DFT results

compound & space group & case & functional & volume [Å³ per atom] \\
\hline
Sb₃AlNAs₃ & Cm & biaxially strained by +1.5% in the (001) plane & LDA & 24 \\